{"compound": "padmaite (BiPdSe)", "method": "r²SCAN+rVV10", "energy of formation [eV per atom]": -0.4}
{"compound": "orthorhombic C2TiV2", "space_group": "Immm, no. 71", "method": "DFT (PBEsol)", "energy of formation [eV per atom]": -0.7}
{"compound": "BaFe2(PO4)2", "space_group": "P21/c", "method": "r²SCAN+U", "energy of formation [eV per atom]": -2.5}
{"compound": "tetragonal Ba2N2Zn", "space_group": "I4/mmm, no. 139", "method": "DFT (r2SCAN)", "energy of formation [eV per atom]": -0.6}